Compound	Space group	System	lab value	Functional	Remark	Result
GaScO3	R-3	-	-	DFT-PBEsol	doubtful: the cell and its end members may not have kept one structure	excess enthalpy over a mechanical mixture of R-3 Sc2O3 and R-3 Ga2O3 32.76 meV atom⁻¹
AgO4I	I-42m	substitutional tellurium impurity at the iodine site, -1% biaxial strain in the (001) plane (indexed on the ordered cell), 25% Te doping	-	DFT-HSE06	-	computed ε(lowest unoccupied) − ε(highest occupied) 0.000 eV
Mg2AlInP2O10	P21	neutral O vacancy (site 7 of 10), 32-atom cell, from the pure elements	-	DFT-PBEsol	-	defect formation enthalpy ΔH_f 3.89 eV
BN	F-43m	(110) surface, 3.8 Å film	BN (cubic, F-43m): electron affinity = -0.3 eV	DFT-PBEsol	-	electron affinity 5.88 eV
BiSb3Se3Te3	Cm	sheet, 1-layer slab	-	PBEsol+D3(BJ)	doubtful	electron affinity 4.74 eV
wurtzite AlN (11-20) surface	P6_3mc	4.7 Å thin film	AlN (P63mc): electron affinity = 1.9 eV	r2SCAN+D4	-	electron affinity 2.93 eV
W3MoS4Te4	Pm	neutral S vacancy (site 1 of 4), 24-atom cell	-	PBE+D3(BJ)	-	electronic DOS in a window of about ±0.4 eV centered on the Fermi energy 0.364 states/eV per atom
Hg4ZnS5	R3m	-	-	DFT-r2SCAN	-	enthalpy of formation -0.36 eV/atom
B20 NiSi	P213	(001) surface, 8.9 Å film	-	DFT-r2SCAN	-	⟨d_NN⟩ 2.309 angstrom; slab thickness d between the centres of the outermost atoms 7.628 angstrom; minimum nearest-neighbour distance 2.258 angstrom
rutile-type SiO2 (100) surface	-	10.6 Å thin film	SiO2 (amorphous): ionisation energy = 9.4 eV	r2SCAN+D3(BJ)	-	ionization potential 9.07 eV
YLuO3	P3m1	substitutional barium impurity at the lutetium site, 1-in-6 doping, with +1% equibiaxial strain parallel to (0001)	-	DFT-PBE	-	computed widest gap in the density of states around E_F 4.378 eV; computed ε(lowest unoccupied) − ε(highest occupied) 0.000 eV
LiBC5	Amm2	neutral vacancy on the carbon sublattice (site 3 of 3), 28-atom simulation cell	-	DFT-PBE	-	electronic DOS in a window of about ±0.4 eV centered on the Fermi energy 0.114 states/eV per atom
layered alpha-AlLiO2	-	neutral vacancy on the aluminum sublattice, 64-atom simulation cell	-	HSEsol	-	computed widest gap in the density of states around E_F 6.909 eV; computed ε(lowest unoccupied) − ε(highest occupied) 0.491 eV; net spin magnetization integrated over the cell 3 μ_B; largest local spin magnetic moment μ_spin 0.394 μ_B
Ga2SrH2 (11-20) surface	P-3m1	6.7 Å thin film	-	DFT-PBE	doubtful	electronic DOS in a window of about ±0.2 eV centered on the Fermi energy 0.491 states/eV per atom
hexagonal ReB2	P63/mmc	neutral B vacancy, 54-atom cell	-	DFT-PBEsol	-	electronic DOS in a window of about ±0.4 eV centered on the Fermi energy 0.269 states/eV per atom
PtRh	R-3m	neutral vacancy on the platinum sublattice, 32-atom simulation cell	-	DFT-PBEsol	-	average nearest-neighbor outward relaxation at the defect site -0.054 angstrom; displacement d_max of the most displaced host atom 0.083 angstrom
ordered Zr0.5Ti0.5Se2	P2/m	sheet, 1-layer slab	-	PBE+D3(BJ)	doubtful	electronic DOS in a window of about ±0.2 eV centered on the Fermi energy 0.168 states/eV per atom
In	-	(111) film, ~9 Å thick, outermost In replaced by W	-	revPBE	-	work function 4.17 eV
chalcopyrite GaAgS2 (110) surface	I-42d	8.2 Å thin film	-	DFT-PBE	-	ionization potential 5.96 eV
argutite (GeO2)	-	(100) facet, 6.6 Å thin film	-	PBE+D3(BJ)	doubtful: it includes the strain energy of another functional's geometry	surface energy per unit area 1.17 J/m^2
TiTaAl4	Amm2	-	-	DFT-r2SCAN	-	electronic DOS in a window of about ±0.2 eV centered on the Fermi energy 0.388 states/eV per atom
Na2H6SeSO10	P1	-	-	DFT-r2SCAN	-	crystal density 2.420 g/cm³; ⟨d_NN⟩ 1.343 angstrom; a-axis lattice constant 5.537 angstrom; lattice constant b 5.584 angstrom; c-axis lattice parameter 8.050 angstrom; mean S–neighbor distance (4 nearest neighbors) 1.490 angstrom
ordered Sc0.75In0.25N	C2/m	-	-	MACE-MPA-0 (machine-learned potential)	-	enthalpy of formation -1.40 eV/atom
NbSSe	R3m	-	-	vdW-DF-cx	-	electronic DOS in a window of about ±0.2 eV centered on the Fermi energy 0.907 states/eV per atom; mean Fermi speed 2.273 10⁵ m/s